MnCr5 [C2/m] by DFT (r2SCAN) -> manganese electric field gradient (Vzz) 0.56 ×10²¹ V/m², Mn quadrupolar asymmetry parameter ηQ 0.40, abs(CQ) for Mn 4.45 MHz, frequency of the uppermost Mn NQR line 1.30 MHz
Mg14VZn [Amm2] by DFT (r2SCAN) -> vanadium electric field gradient (Vzz) -0.63 ×10²¹ V/m², V quadrupolar asymmetry parameter ηQ 0.86, abs(CQ) for V 0.795 MHz, frequency of the uppermost V NQR line 0.157 MHz, zinc electric field gradient (Vzz) -3.12 ×10²¹ V/m², Zn quadrupolar asymmetry parameter ηQ 0.23
KTlSrCl6 [P-31c] by r2SCAN+rVV10 -> strontium electric field gradient (Vzz) 2.73 ×10²¹ V/m², Sr quadrupolar asymmetry parameter ηQ 0.00, abs(CQ) for Sr 20.1 MHz, frequency of the uppermost Sr NQR line 3.35 MHz, chlorine electric field gradient (Vzz) 12.6 ×10²¹ V/m², Cl quadrupolar asymmetry parameter ηQ 0.32
Np2LaLiO8 [Cmmm] by r2SCAN+U -> lithium electric field gradient (Vzz) -0.054 ×10²¹ V/m², Li quadrupolar asymmetry parameter ηQ 0.48, abs(CQ) for Li 0.052 MHz, frequency of the uppermost Li NQR line 0.027 MHz, lanthanum electric field gradient (Vzz) 9.63 ×10²¹ V/m², La quadrupolar asymmetry parameter ηQ 0.37
AgCsP2O6 [P2_1/c] by DFT (r2SCAN) -> cesium electric field gradient (Vzz) -4.59 ×10²¹ V/m², Cs quadrupolar asymmetry parameter ηQ 0.89, abs(CQ) for Cs 0.381 MHz, frequency of the uppermost Cs NQR line 0.075 MHz, silver electric field gradient (Vzz) -7.44 ×10²¹ V/m², Ag quadrupolar asymmetry parameter ηQ 0.52
Cu3Ca2Si2 [C2/m] by DFT (r2SCAN) -> calcium electric field gradient (Vzz) 2.88 ×10²¹ V/m², Ca quadrupolar asymmetry parameter ηQ 0.33, abs(CQ) for Ca 2.84 MHz, frequency of the uppermost Ca NQR line 0.602 MHz, silicon electric field gradient (Vzz) 2.55 ×10²¹ V/m², Si quadrupolar asymmetry parameter ηQ 0.10
Y2ScSi2 [Immm] by DFT (r2SCAN) -> yttrium electric field gradient (Vzz) -2.05 ×10²¹ V/m², Y quadrupolar asymmetry parameter ηQ 0.99, scandium electric field gradient (Vzz) 3.90 ×10²¹ V/m², Sc quadrupolar asymmetry parameter ηQ 0.49, abs(CQ) for Sc 20.8 MHz, frequency of the uppermost Sc NQR line 4.34 MHz
Ag2RbBrCl2 [P2_1/m] by r2SCAN+rVV10 -> bromine electric field gradient (Vzz) 16.5 ×10²¹ V/m², Br quadrupolar asymmetry parameter ηQ 0.36, abs(CQ) for Br 123 MHz, frequency of the uppermost Br NQR line 62.8 MHz